Computed values

- monoclinic Li4CrF6 in P21/c: r²SCAN+U volume per atom 9.7 A^3/atom
- tetragonal CsOsIrP2 in I-4m2: r²SCAN volume per atom 22.8 A^3/atom
- Lu6Ni2Ga in Immm: r²SCAN volume per atom 22.4 A^3/atom
- rhombohedral Cm6ZrO12 in R-3: r²SCAN volume per atom 14.7 A^3/atom